{"formula": "IrPSe", "sg": "P2_13", "xc": "OFR2", "formation energy [eV/atom]": -0.70}
{"formula": "intermetallic Ta3Pd2", "sg": "I4/mmm", "xc": "DFT (PBEsol)", "remark": "without LO-TO splitting", "highest zone-center phonon frequency [cm-1]": 189}
{"formula": "Al6N5P", "sg": "P31m", "xc": "HSE06 hybrid DFT", "calculated band gap [eV]": 4.43}
{"formula": "TaRh2Al", "sg": "P4/mmm", "xc": "PET-OMat-S (machine-learned potential)", "volume [Å³/atom]": 14.7}
{"formula": "SiO2", "sg": "P21/c", "case": "-2.4% biaxial strain in the (001) plane", "observed": "unstrained SiO2 (phase not stated): band gap 9.0 eV (indirect)", "xc": "DFT (PBEsol)", "calculated band gap [eV]": 5.64}
{"formula": "KRbAg2O4", "sg": "Amm2", "xc": "r2SCAN meta-GGA", "lowest optical phonon at the zone centre (negative if imaginary) [cm⁻¹]": 68.61, "mean electronic relative permittivity": 3.860, "long-wavelength refractive index (mean over directions)": 1.965}
{"formula": "CsO4I", "sg": "I4_1/amd", "observed": "CsO4I (Pnma): density 4.259 g/cm³ (288 K)", "xc": "HSE06 hybrid DFT", "density [g/cm³]": 3.848, "mean distance to the nearest neighbour [Å]": 1.995, "lattice constant a [Å]": 6.139, "mean distance from I to its 4 nearest neighbours [Å]": 1.764}
{"formula": "MgYSn2", "sg": "I4/mmm", "xc": "PET-OMat-S (machine-learned potential)", "volume [Å³/atom]": 24.8}
{"formula": "cadmium indium sulfide", "sg": "I4/m", "observed": "CdIn2S4 (spinel, Fd-3m): density 4.934 g/cm³ (X-ray density)", "xc": "HSE06 hybrid DFT", "density [g/cm³]": 4.161, "mean distance to the nearest neighbour [Å]": 2.508, "lattice constant a [Å]": 7.485, "lattice constant c [Å]": 6.701, "mean distance from the S site to its 3 nearest neighbours [Å]": 2.535}
{"formula": "intermetallic YHfInGa", "sg": "F-43m", "xc": "MACE-MPA-0 (machine-learned potential)", "formation energy [eV/atom]": -0.27}
{"formula": "indium gallium phosphide (In4GaP5)", "sg": "I-4", "case": "uniaxial [100] strain of -4.5%", "xc": "HSE06 hybrid DFT", "lattice constant c [Å]": 5.918, "density [g/cm³]": 4.704, "mean distance to the nearest neighbour [Å]": 2.451, "shortest distance from Ga to its first shell of neighbours [Å]": 2.367, "longest distance from Ga to its first shell of neighbours [Å]": 2.378, "mean transverse strain [%]": 1.513}
{"formula": "intermetallic LaAgMgGa4", "sg": "P4/mmm", "xc": "DFT (PBEsol)", "formation energy [eV/atom]": -0.29}
{"formula": "2H-tungsten diselenide", "sg": "P6_3/mmc", "case": "[11-20], [0001] shear strain component = +3.6%", "xc": "r2SCAN+D3(BJ)", "energy relative to the unstrained cell [meV/atom]": 1.392, "shear stress [GPa]": 0.577}
{"formula": "intermetallic ZrNbBi", "sg": "I4/mmm", "xc": "TM", "density of states within about 0.2 eV of the Fermi level [states/eV per atom]": 0.568}
{"formula": "silver", "xc": "HSE12s", "density of states within about 0.4 eV of the Fermi level [states/eV per atom]": 0.232}
{"formula": "Li2ClI", "sg": "I-42d", "xc": "r2SCAN meta-GGA", "remark": "without LO-TO splitting", "highest zone-center phonon frequency [cm-1]": 382}